Within DFT (r2SCAN), Co_Ru at the Σ3 (111)[1$\bar{1}$0] STGB in CsCl-type RuAl (one impurity atom per 0.62 nm²) (remark: not checked against measurements) is found to have an E$_{seg}$ at the most stable segregation site, relative to a substitutional site in bulk RuAl (negative if bound) of -0.15 eV.